| Crystal | System | Method | Remark | Shortest bond from adsorbate Co to surface N [Å] |
|---|---|---|---|---|
| CoCp(CO)2 adsorbed on bare TiN(100) | adsorbed without dissociation, 0.86/nm² | rev-vdW-DF2 | partly dissociated, with a bond stretched by over 18% | 1.93 |